PBEsol predicts that Mn on the Si site at the (112)[1-10] symmetric tilt grain boundary in C11b MoSi2 (areal solute density 1/0.82 nm⁻²) (remark: not checked against measurements; the solute relaxes over 1 Å off that site) has a segregation energy from a substitutional site in bulk MoSi2 (negative if bound) (most stable site) of -0.86 eV.
HSE06+rVV10 on r2SCAN+rVV10 geometries predicts that one Pb atom on a perfect GaS monolayer without a substrate (adatom binding site, substrate supercell of 64 atoms) has a highest filled level relative to the vacuum (on the atom's side) of -4.34 eV and a lowest empty level relative to the vacuum (on the atom's side) of -3.68 eV.
r2SCAN on HSE06 geometries predicts that N incorporated on the O sublattice in low quartz (SiO2) (charge +1, spin 1, about C1 symmetry, nucleus: O with 2 Si at 1.58 to 1.63 Å, 2.67 Å from the atom with the most spin) (remark: HSE06, which gave the structure, may spread the hole too far) has a quadrupole coupling eQVzz/h of ¹⁷O of -5.01 MHz and a net spin on the atom (in its Voronoi cell) of 0.051 electrons.
RPBE gives Ru-Al divacancy in Ru2Al3 in I4/mmm (remark: the same calculation in r2SCAN missed its lab check on diffusion in compounds; uses lower magnetic states in which it wasn't relaxed) an effective formation energy (stoichiometric crystal at 300 °C) of 3.22 eV.
PBEsol predicts that a TiO2/HfO2 superlattice (rutile phase, (101) stacking) (Pc phase at zero stress, repeating sequence of 1 and 1 cation layers, referred to the undistorted rutile axes) (remark: the same calculation in PBEsol on the r2SCAN+rVV10 structure missed its lab check) has an optical permittivity along a of 5.47, an optical permittivity along b of 5.63 and an optical permittivity along c of 6.36.
ωB97M-V/SMD//B3LYP-D4 gives aqueous Ge-O scission with the HF/H3O⁺ pair as the etchant (Ge(OH)3-OGeH3 cluster for GeO2) (microsolvated by 3 additional H2O, c(preassociated etchant) = 1 mol/L, competing associative path, not the lowest path found) (remark: this method missed its lab check) a Gibbs energy barrier at 25 °C (largest rise from the reactants or any minimum reached first) of 37.9 kJ/mol.
harmonic transition-state theory on optB88-vdW//rev-vdW-DF2 predicts that the reaction Co(acac)3* + H* → Co(acac)2* + Hacac* on Si-terminated CoSi2(111) (Hacac: acetylacetone (enol), acac: acetylacetonate) (remark: the same calculation in rev-vdW-DF2 missed its lab check on barriers; the path may rise further; only an estimate, as no saddle converged) has a log10 of the forward rate constant in s⁻¹ (200 °C, per site at unit coverages) of 5.8, a log10 of the forward rate constant in s⁻¹ (300 °C, per site at unit coverages) of 7.4, a log10 of the forward rate constant in s⁻¹ (400 °C, per site at unit coverages) of 8.4 and a log10 of the backward rate constant in s⁻¹ (300 °C, per site at unit coverages) of 3.9.
LAK gives Pd2Sn in Pnma (crystal structure from r2SCAN, cell edges b, a, c in order of increasing length) a mean Fermi velocity of 7.48 ×10⁵ m/s.